{"formula": "Ba3WO6", "sg": "C2/m", "xc": "r2SCAN", "electron effective mass [electron masses]": 0.81}
{"formula": "MnSb2O6Se", "sg": "C2/c", "xc": "r2SCAN+U", "electron effective mass [electron masses]": 0.72}
{"formula": "BiIn3Se6", "sg": "P21/m", "xc": "r2SCAN+rVV10", "electron effective mass [electron masses]": 0.35}
{"formula": "ErOBr", "sg": "P4/nmm", "xc": "r2SCAN+rVV10", "electron effective mass [electron masses]": 0.55}